DFT results

When Zr$_3$RhIr$_2$Sn$_3$ [P-62m] is calculated with DFT-r2SCAN, the formation energy from the elements is -0.8 eV/atom. When BaNiAc2O5 [Immm] is calculated with r²SCAN+U, the formation energy from the elements is -2.9 eV/atom. When B19 WIr [Pmma] is calculated with DFT-r2SCAN, the formation energy from the elements is -0.3 eV/atom. We ran DFT-r2SCAN on magnesium tetraphosphide [C2/c] and found that its formation energy from the elements is -0.4 eV/atom.